According to DFT-r2SCAN, a Si dangling bond (backed by three Si) with added S near the interface of SiO2 on Si0.75Ge0.25(001) strained to Si (located in Si0.75Ge0.25, interface 2 at a distance of 0.8 Å) (remark: one site in one model; a lower structure may be missing; the passivant also bonds to other atoms; the defect moves or rebonds away from this site; its depth differs with its charge; the same calculation in HSE06 missed its lab check) has a trap energy E_T − E_V for the +1/-1 transition, with respect to the Si0.75Ge0.25 valence band of 0.46 eV.